Relaxed structures from a DFT study of HNMe2 adsorbed on bare tetragonal SrTiO3(001), SrO-ended

They can include metastable forms and reference structures, such as a clean host or a free molecule. Learned potentials proposed many of the starting structures, and made any amorphous part.

A slab (C2H7NO56Sr24Ti16), relaxed in r2SCAN+rVV10 with the first 40 atoms held:
106
Lattice="11.0046 0 0 0 11.0046 0 0 0 29" pbc="T T F"
O 5.495 0.001 5
O 10.998 0.001 5
O 2.754 2.752 5
O 8.257 2.752 5
O 5.495 5.503 5
O 10.998 5.503 5
O 2.754 8.255 5
O 8.257 8.255 5
Sr 2.751 0.003 5.193
Sr 8.253 0.003 5.193
Sr 5.499 2.754 5.193
Sr 11.001 2.754 5.193
Sr 2.751 5.505 5.193
Sr 8.253 5.505 5.193
Sr 5.499 8.256 5.193
Sr 11.001 8.256 5.193
Ti 5.501 0.002 6.918
Ti 11.003 0.002 6.918
Ti 2.749 2.753 6.918
Ti 8.252 2.753 6.918
Ti 5.501 5.505 6.918
Ti 11.003 5.505 6.918
Ti 2.749 8.256 6.918
Ti 8.252 8.256 6.918
O 4.061 1.313 6.957
O 9.564 1.313 6.957
O 1.31 1.441 6.95
O 6.812 1.441 6.95
O 4.188 4.064 6.958
O 9.69 4.064 6.958
O 1.437 4.192 6.951
O 6.939 4.192 6.951
O 4.061 6.816 6.957
O 9.564 6.816 6.957
O 1.31 6.943 6.95
O 6.812 6.943 6.95
O 4.188 9.567 6.958
O 9.69 9.567 6.958
O 1.437 9.694 6.951
O 6.939 9.694 6.951
O 0.017 0.003 8.931
Sr 2.756 0.002 8.928
O 5.503 0.003 8.916
Sr 8.253 0.002 8.918
O 2.733 2.739 8.921
Sr 0.002 2.758 8.917
Sr 5.499 2.754 8.917
O 8.246 2.753 8.912
O 0.004 5.504 8.914
Sr 2.75 5.505 8.919
O 5.507 5.505 8.911
Sr 8.251 5.505 8.915
Sr 0.004 8.253 8.92
O 2.733 8.264 8.919
Sr 5.499 8.254 8.918
O 8.245 8.252 8.911
Ti 0.005 0.003 10.914
Ti 5.511 0.002 10.911
O 1.418 1.326 10.932
O 6.928 1.329 10.875
O 4.178 1.427 10.881
O 9.678 1.429 10.864
Ti 2.754 2.753 10.927
Ti 8.254 2.752 10.907
O 1.323 4.079 10.879
O 6.828 4.079 10.874
O 4.078 4.177 10.862
O 9.579 4.177 10.87
Ti 0.003 5.505 10.91
Ti 5.501 5.504 10.908
O 1.419 6.833 10.88
O 6.923 6.832 10.876
O 4.172 6.924 10.867
O 9.675 6.925 10.87
Ti 2.755 8.257 10.928
Ti 8.255 8.256 10.907
O 1.325 9.588 10.923
O 6.834 9.583 10.875
O 4.088 9.669 10.877
O 9.583 9.673 10.862
Sr 8.258 0 12.639
Sr 5.511 2.762 12.638
Sr 10.983 2.769 12.632
Sr 2.758 5.504 12.639
Sr 8.254 5.504 12.632
Sr 5.511 8.246 12.636
Sr 10.986 8.241 12.636
Sr 2.829 0.004 12.685
O 5.509 -0.001 12.828
O 2.773 2.794 12.836
O 8.257 2.759 12.827
O 5.499 5.502 12.827
O 10.991 5.503 12.831
O 2.768 8.222 12.836
O 8.258 8.248 12.827
O 10.891 -0.001 12.862
H 0.798 0.041 14.39
N 1.573 0.062 15.09
H 1.672 2.149 15.147
H 1.573 8.992 15.336
C 1.508 1.311 15.833
C 1.474 9.896 15.945
H 0.557 1.452 16.372
H 0.532 9.848 16.516
H 2.313 1.348 16.572
H 2.297 9.889 16.665

A slab (C2H7NO56Sr24Ti16), relaxed in r2SCAN+rVV10 with the first 40 atoms held:
106
Lattice="11.0046 0 0 0 11.0046 0 0 0 29" pbc="T T F"
O 5.495 0.001 5
O 10.998 0.001 5
O 2.754 2.752 5
O 8.257 2.752 5
O 5.495 5.503 5
O 10.998 5.503 5
O 2.754 8.255 5
O 8.257 8.255 5
Sr 2.751 0.003 5.193
Sr 8.253 0.003 5.193
Sr 5.499 2.754 5.193
Sr 11.001 2.754 5.193
Sr 2.751 5.505 5.193
Sr 8.253 5.505 5.193
Sr 5.499 8.256 5.193
Sr 11.001 8.256 5.193
Ti 5.501 0.002 6.918
Ti 11.003 0.002 6.918
Ti 2.749 2.753 6.918
Ti 8.252 2.753 6.918
Ti 5.501 5.505 6.918
Ti 11.003 5.505 6.918
Ti 2.749 8.256 6.918
Ti 8.252 8.256 6.918
O 4.061 1.313 6.957
O 9.564 1.313 6.957
O 1.31 1.441 6.95
O 6.812 1.441 6.95
O 4.188 4.064 6.958
O 9.69 4.064 6.958
O 1.437 4.192 6.951
O 6.939 4.192 6.951
O 4.061 6.816 6.957
O 9.564 6.816 6.957
O 1.31 6.943 6.95
O 6.812 6.943 6.95
O 4.188 9.567 6.958
O 9.69 9.567 6.958
O 1.437 9.694 6.951
O 6.939 9.694 6.951
O 0.005 0.001 8.914
Sr 2.749 0.004 8.92
O 5.508 0.002 8.911
Sr 8.25 0.002 8.915
O 8.245 2.749 8.912
Sr 0.004 2.751 8.92
O 2.734 2.761 8.919
Sr 5.497 2.752 8.917
O 0.017 5.505 8.931
Sr 2.755 5.505 8.927
O 5.503 5.505 8.916
Sr 8.252 5.504 8.918
O 2.734 8.241 8.921
Sr 0.001 8.261 8.918
Sr 5.498 8.256 8.918
O 8.246 8.255 8.911
Ti 0.002 0.002 10.91
Ti 5.5 0.002 10.908
O 1.422 1.327 10.88
O 6.926 1.327 10.876
O 4.175 1.423 10.866
O 9.677 1.424 10.87
Ti 2.753 2.755 10.928
Ti 8.254 2.754 10.907
O 1.322 4.082 10.923
O 6.831 4.077 10.875
O 4.086 4.169 10.878
O 9.58 4.173 10.861
Ti 0.004 5.505 10.913
Ti 5.51 5.504 10.911
O 1.421 6.824 10.932
O 6.931 6.828 10.875
O 4.181 6.932 10.882
O 9.681 6.934 10.863
Ti 2.752 8.255 10.927
Ti 8.253 8.254 10.908
O 1.322 9.578 10.88
O 6.826 9.579 10.874
O 4.076 9.681 10.863
O 9.578 9.681 10.87
Sr 2.756 0.001 12.64
Sr 8.252 0.002 12.632
Sr 5.51 2.744 12.636
Sr 10.983 2.739 12.636
Sr 8.257 5.502 12.639
Sr 5.509 8.265 12.639
Sr 10.982 8.271 12.633
Sr 2.829 5.509 12.687
O 10.992 0.001 12.831
O 2.769 2.718 12.836
O 8.258 2.746 12.827
O 5.51 5.502 12.828
O 2.771 8.293 12.838
O 8.257 8.262 12.827
O 5.5 11.003 12.828
O 10.889 5.501 12.862
H 0.793 5.508 14.389
N 1.565 5.509 15.092
H 1.623 7.594 15.232
H 1.601 3.427 15.256
C 1.473 4.303 15.899
C 1.484 6.726 15.884
H 0.534 6.828 16.434
H 0.525 4.218 16.454
H 2.286 4.281 16.631
H 2.294 6.748 16.619

A slab (C2H7NO56Sr24Ti16), relaxed in r2SCAN+rVV10 with the first 40 atoms held:
106
Lattice="11.0046 0 0 0 11.0046 0 0 0 29" pbc="T T F"
O 5.495 0.001 5
O 10.998 0.001 5
O 2.754 2.752 5
O 8.257 2.752 5
O 5.495 5.503 5
O 10.998 5.503 5
O 2.754 8.255 5
O 8.257 8.255 5
Sr 2.751 0.003 5.193
Sr 8.253 0.003 5.193
Sr 5.499 2.754 5.193
Sr 11.001 2.754 5.193
Sr 2.751 5.505 5.193
Sr 8.253 5.505 5.193
Sr 5.499 8.256 5.193
Sr 11.001 8.256 5.193
Ti 5.501 0.002 6.918
Ti 11.003 0.002 6.918
Ti 2.749 2.753 6.918
Ti 8.252 2.753 6.918
Ti 5.501 5.505 6.918
Ti 11.003 5.505 6.918
Ti 2.749 8.256 6.918
Ti 8.252 8.256 6.918
O 4.061 1.313 6.957
O 9.564 1.313 6.957
O 1.31 1.441 6.95
O 6.812 1.441 6.95
O 4.188 4.064 6.958
O 9.69 4.064 6.958
O 1.437 4.192 6.951
O 6.939 4.192 6.951
O 4.061 6.816 6.957
O 9.564 6.816 6.957
O 1.31 6.943 6.95
O 6.812 6.943 6.95
O 4.188 9.567 6.958
O 9.69 9.567 6.958
O 1.437 9.694 6.951
O 6.939 9.694 6.951
Sr 2.758 0.002 8.919
O 5.506 0.001 8.916
Sr 8.246 0.001 8.919
O 2.742 2.75 8.918
Sr 5.5 2.754 8.918
O 8.245 2.753 8.914
Sr 11.004 2.759 8.918
O 0.004 5.503 8.916
Sr 2.751 5.504 8.919
O 5.505 5.504 8.916
Sr 8.25 5.504 8.918
Sr -0.001 8.248 8.919
O 2.739 8.258 8.918
Sr 5.501 8.254 8.919
O 8.248 8.256 8.917
O 0.005 11.003 8.923
Ti 0 0.001 10.897
Ti 5.505 0.001 10.916
O 1.434 1.313 10.887
O 6.938 1.314 10.881
O 4.187 1.438 10.877
O 9.689 1.44 10.868
Ti 2.749 2.752 10.918
Ti 8.252 2.752 10.914
O 1.311 4.064 10.884
O 6.813 4.066 10.88
O 4.062 4.189 10.878
O 9.565 4.19 10.874
Ti 5.501 5.503 10.916
Ti 11.003 5.5 10.916
O 1.435 6.817 10.883
O 6.938 6.818 10.884
O 4.186 6.94 10.874
O 9.688 6.939 10.875
Ti 2.751 8.254 10.919
Ti 8.253 8.254 10.919
O 1.31 9.572 10.9
O 6.816 9.568 10.884
O 4.065 9.69 10.875
O 9.568 9.693 10.88
Sr 2.772 0.003 12.645
Sr 8.257 0.005 12.649
Sr 10.997 2.749 12.648
Sr 5.501 2.752 12.645
Sr 2.752 5.503 12.647
Sr 8.253 5.501 12.645
Sr 11.001 8.234 12.646
Sr 5.499 8.253 12.647
O 5.495 0.001 12.831
O 10.971 0.028 12.843
O 2.755 2.75 12.835
O 8.255 2.753 12.828
O 5.496 5.503 12.833
O 10.996 5.504 12.831
O 2.763 8.246 12.833
O 8.258 8.253 12.835
H 0.326 10.677 14.562
H 0.986 8.323 15.273
H 2.686 10.036 15.276
H 2.19 0.754 15.462
H 10.265 8.805 15.464
N 0.587 10.419 15.53
C 0.287 9.025 15.777
C 1.977 10.731 15.777
H 0.349 8.796 16.845
H 2.206 10.673 16.846
